{"compound": "monoclinic Al4PAsSb2", "space_group": "Cm", "system": "(010) face, 8.3 Å film", "method": "HSE06", "computed band-gap energy [eV]": 1.57}
{"compound": "tetragonal In2GaP2As", "space_group": "I-4m2", "method": "MVS", "computed band-gap energy [eV]": 1.76}
{"compound": "CaCoPdGe2", "space_group": "I-4m2", "system": "(100) surface, 4.1 Å film", "method": "HSE06", "computed band-gap energy [eV]": 0.00}
{"compound": "monoclinic intermetallic Mn4FeNi5", "space_group": "C2/m", "system": "(100) face, 11.5 Å film", "method": "HSE06", "computed band-gap energy [eV]": 0.00}